With HSE06 on r2SCAN geometries, we obtain for a Zn atom (neighbours O at 1.93, 1.99, 2.14 and 2.32 Å; H at 1.65 Å; nearest metal Zn at 2.65 Å; 1.65 Å from the defect) at interstitial H (charge -1; as H on metal; nearest metals Zn at 1.7 Å, Zn at 1.7 Å, Ga at 2.6 Å, Ga at 3.1 Å and In at 3.3 Å) in amorphous In-Ga-Zn oxide (In:Ga:Zn = 1:4:1) (remark: such values missed their lab check; a learned potential made the glass; usually not the lowest form at this charge) a ⁶⁷Zn quadrupolar coupling constant C_Q of 25.1 MHz and an electric field gradient asymmetry parameter of 0.29. Calculations on a Zn atom (bonded to 4 O; 3.99 Å from the defect) at interstitial H (charge +1; as a hydroxyl; nearest metals Ga at 2.6 Å, In at 2.7 Å, In at 2.8 Å, In at 2.9 Å and Zn at 3.3 Å) in amorphous In-Ga-Zn oxide (In:Ga:Zn = 5:1:6) with HSE06 on r2SCAN geometries (remark: such values missed their lab check; a learned potential made the glass) yield a ⁶⁷Zn quadrupolar coupling constant C_Q of 28.0 MHz. Calculations on a Zn atom (bonded to 4 O; 3.85 Å from the defect) at an O vacancy holding two H (charge +2; as one H on metal and a hydroxyl; the missing O was bonded to 3 Ga; nearest metals Ga at 1.9 Å, Ga at 2.0 Å, Ga at 2.1 Å, Zn at 3.0 Å and Ga at 3.1 Å) in amorphous Ga-Zn-O with Ga:Zn = 5:1 with HSE06 on r2SCAN geometries (remark: such values missed their lab check; a learned potential made the glass; the sign means little, as η is near 1) yield a ⁶⁷Zn quadrupolar coupling constant C_Q of -22.9 MHz. Calculations on a Zn atom (bonded to 5 O; 3.60 Å from the defect) at an O vacancy with one H 3.4 Å away (charge -1; as H on metal; the missing O was bonded to 3 In and 1 Ga; the metals nearest to the vacant site are Ga at 1.5 Å, Zn at 1.9 Å, Ga at 2.2 Å, Zn at 3.2 Å and Ga at 3.3 Å) in amorphous InGaZnO₄ with HSE06 on r2SCAN geometries (remark: such values missed their lab check; a learned potential made the glass; metals trap two of the electrons, and in HSE06 such forms are almost never as stable as charge +1) yield a ⁶⁷Zn quadrupolar coupling constant C_Q of 17.8 MHz. Calculations on a Zn atom (neighbours O at 2.09, 2.11, 2.13, 2.17 and 2.40 Å; H at 1.78 Å; nearest metal Zn at 2.78 Å; 1.78 Å from the defect) at interstitial H (charge -1; as H on metal; nearest metals Zn at 1.8 Å, In at 1.9 Å, In at 2.9 Å, In at 3.3 Å and In at 3.4 Å) in amorphous In-Ga-Zn-O (In:Ga:Zn = 10:1:1) with r²SCAN (remark: such values missed their lab check; a learned potential made the glass; the structure isn't a minimum in HSE06; usually not the lowest form at this charge; the sign means little, as η is near 1) yield a ⁶⁷Zn quadrupolar coupling constant C_Q of 8.7 MHz and an electric field gradient asymmetry parameter of 0.83. With r²SCAN, we obtain for a Zn atom (bonded to 3 O; 3.54 Å from the defect) at an O vacancy (charge 0; the missing O was bonded to 2 In and 2 Zn; nearest metals Zn at 1.5 Å, In at 1.9 Å, In at 2.3 Å, Zn at 2.3 Å and Zn at 3.5 Å) in amorphous In-Ga-Zn oxide (In:Ga:Zn = 3:1:1) (remark: such values missed their lab check; a learned potential made the glass; it may ionize in a larger cell) a ⁶⁷Zn quadrupolar coupling constant C_Q of 48.4 MHz and an electric field gradient asymmetry parameter of 0.38. With LAK on r2SCAN geometries, we obtain for a Zn atom (neighbours O at 1.87, 1.91 and 2.03 Å; nearest metal Zn at 3.13 Å; 2.4 Å from the defect) at interstitial H (charge +1; as a hydroxyl; nearest metals Zn at 2.4 Å, In at 2.6 Å, Zn at 2.8 Å, Ga at 3.2 Å and Ga at 3.4 Å) in amorphous In-Ga-Zn-O (In:Ga:Zn = 3:2:1) (remark: such values missed their lab check; a learned potential made the glass) a ⁶⁷Zn quadrupolar coupling constant C_Q of 47.7 MHz and an electric field gradient asymmetry parameter of 0.65. Calculations on a Zn atom (bonded to 4 O; 3.92 Å from the defect) at an O vacancy (charge +2; the missing O was bonded to 4 Zn; nearest metals Zn at 1.9 Å, Zn at 2.0 Å, Zn at 2.3 Å, Zn at 2.4 Å and Ga at 2.9 Å) in amorphous Ga-Zn-O with Ga:Zn = 1:5 with r²SCAN (remark: such values missed their lab check; a learned potential made the glass; the sign means little, as η is near 1) yield a ⁶⁷Zn quadrupolar coupling constant C_Q of -13.5 MHz and an electric field gradient asymmetry parameter of 0.97.